Computed values

[r2SCAN] chalcopyrite CuBSe₂ (I-42d, #122), neutral Cu-site vacancy, μ_Cu at the Cu-rich limit: formation energy E_f = -0.11 eV